| Compound | Theory | Singlet-triplet gap of the attacker [kJ/mol] |
|---|---|---|
| H3Si-SiH3 bond activation by insertion of InH | CCSD(T) (Psi4, basis: cc-pV(T+d)Z) | 191.66 |
| H3C-SiH3 bond activation by insertion of SiHF | MP2 (PySCF, basis: jun-cc-pV(Q+d)Z) | 149.25 |